[HISS] monoclinic HfO2, zirconium–lanthanum defect pair (Zr_Hf–La_Hf), total spin moment of 2 μB in the +1 charge state and 1 μB in the 0 charge state (remark: from an extrapolated curve; such values missed their lab check): relaxation energy (charge +1, from the geometry of charge 0) = 1.28 eV, Huang Rhys factor (charge +1, from the geometry of charge 0) = 31